compound	symmetry	case	functional	CBM depth below vacuum [eV]
monoclinic Bi1 P1 Sr2 Zn1 (010) surface	P2₁/m	8.9 Å thick film	N12	2.92
monoclinic Cd2 Rb2 S1 Se2 (110) surface	C2/m	4.1 Å thick film	HSE	1.90
rhombohedral Mg1 P1 Se3	R3̄	isolated sheet, 3-layer	r²SCAN+rVV10	3.79
titanium dichloride (TiCl₂)	-	titanium-site zirconium in a sheet, 1 of 12 replaced	GGA-PBEsol	3.20
TlTaSe3	Pnma	(001) surface, 14.7 Å film	r²SCAN+D3(BJ)-ATM	4.76
orthorhombic Mg1 O5 Si2 (001) surface	Cmcm	4.8 Å thick film	HSE	3.54
orthorhombic barium magnesium fluoride (BaMgF₄)	Cmc2₁	(010) surface, 14.6 Å thick film	HSE	0.87
orthorhombic ordered HgSe₀.₅Te₀.₅ (100) surface	Pmn2₁	6.7 Å thick film	r²SCAN	4.34
hexagonal Ba1 Cu1 Sb1 (112̄0) surface	P6₃/mmc	4.5 Å thick film	r²SCAN+D3(BJ)	2.34
trigonal Mo1 Pt1 S6 Sn1	P312	isolated sheet, 2-layer	r²SCAN	5.55
RbK2Bi	P-6m2	(11-20) surface, 9.3 Å film	r²SCAN+D4	2.62
rhombohedral hafnium disulfide (HfS₂)	R3̄m	isolated sheet, 3-layer	optB88-vdW	5.51
trigonal Hf1 S6 Zr2 (112̄0) surface	P3̄m1	7.0 Å thick film	GGA-PBEsol	4.83
Sc2S3	P-3m1	sheet, 2 layers	DFT-LDA	5.35
tetragonal Cd1 Ge1 S4 Tl2 (001) surface	I4̄2m	9.7 Å thick film	HSE	5.55
Li3ClI2	Imm2	(100) surface, 8.6 Å film	GGA-PBEsol	2.05